Calculated properties

Q: What does PBEsol+SOC give for MnGa2 [P4/mmm]?
A: The N(E) within ~0.4 eV of E_F is 0.548 states/eV per atom, the largest on-site spin moment is 1.686 μB and the largest orbital moment magnitude on any atom is 0.005 μB.